formula & space group & functional & atomic volume [Å^3/atom] \\
\hline
Al₂ZrS₅ & I4̄ & r²SCAN+rVV10 & 20.3 \\